When Al₂AsBi in P3m1 is calculated with PBE+D3(BJ) (remark: without LO-TO splitting), the maximum zone-center phonon frequency (no LO-TO splitting) is 354 cm⁻¹.
We ran PBEsol on cubic BaNbO₃ (-2% biaxial strain in the (001) plane) and found that its DOS within ~0.2 eV of E_F is 0.234 states/eV per atom, its elastic strain energy is 14.55 meV atom⁻¹ and its direction-averaged in-plane stress σ_ip (positive for tension) is -8.861 GPa.
We ran r2SCAN on Pb₃C₂Ge in P2₁ (remark: doubtful: it includes the strain energy of another functional's geometry) and found that its E_f is 1.13 eV/atom.
When HgSc₂S₄ in P-42m is calculated with LDA (remark: doubtful: it includes the strain energy of another functional's geometry), the E_f is -1.35 eV/atom.
We ran revPBE on AuMg in P6₃/mmc and found that its DOS within ~0.2 eV of E_F is 0.291 states/eV per atom and its mean magnitude of the group velocity on the Fermi surface is 10.28 10⁵ m/s.
We ran PET-MAD-S 1.6 (machine-learned potential) on CaPb₂PSb in P3m1 and found that its second-order elastic constant C44 is 3.31 GPa.
We ran PBE on PbTiO3 in Amm2 (+1.5% biaxial strain in the (001) plane, other dimensions held) and found that its theoretical minimum vertical band gap is 2.625 eV.
When a sheet of CdPSe₃ (+4% biaxial strain in its plane) is calculated with LDA, the electron affinity χ is 5.06 eV.